Calculated properties

Formula	Symmetry	System	Functional	Remark	Density of states N(E) averaged over approximately E_F ± 0.4 eV [states/eV per atom]
NbSi3C4	P3m1	Y_{Nb}, 1 in every 4 substituted	r2SCAN+rVV10	-	0.184
TiTaNb2C4	P4mm	V_{C}^{×} (next to 5 Nb and 1 Ti), supercell of 32 atoms	DFT (r2SCAN)	-	0.323
Zr2Sn3Se10	C2/m	-	PBE+D3(BJ)	-	0.233
Ti3Nb2Ru5	P2/m	-	DFT (LDA)	-	0.842
ZrNbS3Te	P3m1	Al_{Zr}, 1 in every 4 substituted	PBE+D3(BJ)	-	0.481
ThAu	Cmcm	Au_{i}^{×}, supercell of 24 atoms	r2SCAN+SOC	-	0.845
copper (Cu)	-	O_{i}^{×}, supercell of 27 atoms	DFT (r2SCAN)	-	0.259
Y3Ag3PbSi2	P-6	-	DFT (LDA)	doubtful: the average over energy may be far from the value at the Fermi level itself, and can even change the other way	0.239